transition-state theory on optB88-vdW//r²SCAN+rVV10 (no better than guessing on published processes) gives the initial uptake of Mo(CO)6 after the inhibitor CF3COOH (100 Pa; a layer with a one-molecule gap in each cell wherever it stays) on bare Mo(110) versus amorphous SiO2 with 4.1 OH per nm² (precursor at 10 Pa) (remark: r2SCAN+rVV10 missed its lab check on sticking probabilities; first steps on ideal surfaces, not a film's selectivity; one patch of a glass that a learned potential made; the slab has a lower form; this approach missed its lab check on selectivity; uptake on Mo(110) is rough) a log10 of the uptake rate on Mo(110) over that on SiO2 (150 °C) of -2.6.